crystal & case & functional & remark & segregation energy relative to a substitutional site in bulk RhAl (negative = favorable segregation) [eV] \\
\hline
Zr substituting for Rh at the Σ5 (310)[001] symmetric tilt grain boundary in CsCl-type RhAl & substituting on the most open Rh site, one solute atom per 0.84 nm² & r²SCAN & not checked against measurements & -2.74 \\